DFT results

- wurtzite aluminum arsenide (P6_3mc): HSE06+D3 net magnetic moment 0.00 μB/atom
- Sr3Bi2Se6 (R-3m): r2SCAN+rVV10 density 5.84 g/cm³, energy above competing phases 31 meV/atom, cohesive energy 3.93 eV/atom
- HZO (P2_1): DFT (r2SCAN) formation energy -3.78 eV/atom
- KCuHfS3 (Cmcm): hybrid DFT (HSE06) net magnetic moment 0.00 μB/atom
- PmCd2F7 (I4/m), (114) slab: r2SCAN+rVV10 surface energy 0.87 J/m2
- SrMgSbF (R-3m): HSE06 with spin-orbit coupling where it matters, at 300 K density-of-states mass of the holes in HSE06 0.87 mₑ
- Rb13NaMgGe16 (P2_1/c), (100) slab: DFT (r2SCAN) (remark: may be polar) surface energy 0.36 J/m2
- La4CuGaP2F2 (P6_3/mmc): DFT (r2SCAN) shear modulus 34 GPa, Young's modulus 89 GPa
- Zr4Pb3CN (P6_3mc): DFT (r2SCAN) net magnetic moment 0.00 μB/atom
- corundum-type V2O3 (R-3c): DFT (r2SCAN) shear modulus 92 GPa, Young's modulus 239 GPa; vs experimental value: shear modulus 81.2 GPa (α-Al2O3 type (trigonal), single crystal, 298 K, Hill average, ultrasonic pulse)
- Tl2WO4 (P-1): DFT (r2SCAN) volume 18.3 Å³/atom
- Tl2CdGeS4 (I-42m): DFT (r2SCAN) shear modulus 12 GPa, Young's modulus 32 GPa
- Si39C41 (Cm): hybrid DFT (HSE06) formation energy -0.23 eV/atom
- MnIr2Be (Fm-3m): DFT (r2SCAN) largest atomic moment 3.25 μB, magnetisation 0.00 T, size of the spin polarisation at Fermi level 0.00 %, lead of parallel spins over the best other order -98 meV per magnetic atom
- Ca3Al2Te2O12 (P1): DFT (r2SCAN) bulk modulus 169 GPa
- HfSn2O6 (Pmn2_1): hybrid DFT (HSE06) calculated least direct gap 3.51 eV, calculated band gap with spin-orbit coupling 3.51 eV, density 7.73 g/cm³, energy above competing phases 13 meV/atom